| compound | space group | theory | optical absorption per unit volume of a small spherical particle in water between 400 and 700 nm [μm²/μm³] | optical absorption per unit volume of a small spherical particle in water between 700 and 1350 nm [μm²/μm³] |
|---|---|---|---|---|
| RhIrPt | I4mm, #107 | DFT-r2SCAN | 7.3 | 1.6 |
| MgHf2Cu6 | P6/mmm, #191 | DFT-r2SCAN | 20 | 3.9 |
| PdPtTe3 | R-3m | r2SCAN+rVV10 | 18 | 3.5 |
| FePd3 | P6_3/mmc, #194 | DFT-r2SCAN | 12 | 3.5 |
| Sr2Ga3Ge | Pmm2, #25 | DFT-r2SCAN | 12 | 6.3 |
| Cu4Zn3Ga | P4/mmm | DFT-r2SCAN | 19 | 1.5 |
| Sn3SbAs4 | Cmmm, #65 | DFT-r2SCAN | 5.8 | 2.9 |
| Au6ZnSn2 | Cmmm, #65 | DFT-r2SCAN | 14 | 2.2 |
| RuIr6Ga | P4/mmm | DFT-r2SCAN | 8.0 | 2.0 |
| Sc4As3Te | Cmmm, #65 | DFT-r2SCAN | 11 | 6.0 |
| SrScAsH2 | Cmcm, #63 | DFT-r2SCAN | 7.9 | 2.3 |
| Sr2Au6InGa | C2/m, #12 | DFT-r2SCAN | 27 | 3.8 |